Simulation summary

Task: estimate the PBE0-1/3 result for cubic ordered Ta₀.₂₅Nb₀.₇₅NiGa [P4̄3m] (remark: doubtful: it includes the strain energy of another functional's geometry).
Answer: mixing energy relative to TaNiGa and NbNiGa in the F4̄3m structure -0.271 meV atom⁻¹

Q: What does RPA@r2SCAN give for tetragonal ordered Ta₀.₅Nb₀.₅NiGa [P4̄m2]?
A: The mixing energy relative to TaNiGa and NbNiGa in the F4̄3m structure is 8.238 meV atom⁻¹.